formula; symmetry; method; remark; electron band mass [m0]
monoclinic AsBiMg4N6; No. 8; TASK; -; 0.42
cubic Ca6S8Ti; No. 225; r2SCAN; doubtful; 1.63
orthorhombic O5Sc2Si; No. 36; HSE06; -; 1.85
tetragonal CaN2Si; No. 122; r2SCAN; -; 1.33
orthorhombic AsMgSb; No. 24; rMS-RPBEl; -; 0.19
tetragonal Cl4Cu2Zn; No. 111; r2SCAN; -; 0.36
Na6OTe2; Fm-3m; N12; -; 0.11
tetragonal O6PbSnTi2; No. 107; HSE06; doubtful; 1.05
K2In2SiGe3O12; P1; r2SCAN; -; 0.36
monoclinic Ga2Hf2O7; No. 12; SCAN; -; 0.43
Sc2InAlN4; R3m; AM05; -; 0.43
trigonal BaHfO8P2; No. 164; r2SCAN+D3(BJ)-ATM; -; 0.74
triclinic ordered RbSbS0.5Te1.5; No. 1; r2SCAN+D3(BJ)-ATM; -; 0.71
monoclinic ordered YHf0.5Zr0.5NO2; No. 5; r2SCAN; -; 0.63
trigonal CdO6SiTe; No. 149; LAK; -; 0.33
monoclinic H3I3Se3TiZr2; No. 8; rVV10; doubtful; 1.04
cubic InO6RuSr2; No. 225; PBEsol; "not the ground state; doubtful: the gap is so narrow that the bands may be inverted"; 1.45
rhombohedral ordered AlP0.2As0.2Sb0.6; No. 160; r2SCAN+rVV10; -; 0.17
orthorhombic ordered Ba0.5Ca0.5BiO2I; No. 38; MS1; -; 0.59
monoclinic ordered Ba1.5Sr0.5GeS4; No. 6; SG4; doubtful; 0.72
orthorhombic ordered GaP0.2As0.4Sb0.4; No. 44; r2SCAN; -; 0.05
orthorhombic Ba2CdF6; No. 71; PBEsol; -; 0.60
MoWO6; Pma2; HISS; doubtful; 0.43
hexagonal Br2ILi; No. 194; PBEsol; -; 0.33
rhombohedral Cd2KMg2P3; No. 166; HSE06; doubtful; 0.14
Sc2LuAlO6; R-3; r2SCAN; -; 1.88
wurtz-stannite AgCd2GaSe4; -; r2SCAN; -; 0.10
trigonal Cl6Cs2Zr; No. 164; HSE12+SOC; doubtful; 2.54
VInF3; Pm-3m; r2SCAN; -; 0.41
orthorhombic BaCuLaS2Te; No. 63; PBEsol+D3; -; 0.72
tetragonal ordered CdS0.2Se0.8; No. 82; vdW-DF-cx; -; 0.07
cubic F6KTlZn2; No. 225; optB88-vdW; -; 0.71